Computed values

Compound & Case & Method & Remark & Harmonic wavenumber [cm-1] \\
\hline
amorphous SiO$_2$ with 4.1 OH/nm² & band of the antisymmetric C-H stretch of CH2 bonded to C and N (the higher in wavenumber of 2 such; one mode per cell) at the reacting site before the step O-H* + (O)2Hf(NEtMe)2* → (O)3Hf(NEtMe)* + HNEtMe (earlier: Hf(NEtMe)4 binds at O-H and loses NEtMe as HNEtMe, then the grafted group loses NEtMe as HNEtMe to another O-H), supercell cross-section 1.5 nm² & rev-vdW-DF2 & such values missed their lab check in r2SCAN+rVV10; one small patch, and a learned potential made the glass & 2949 \\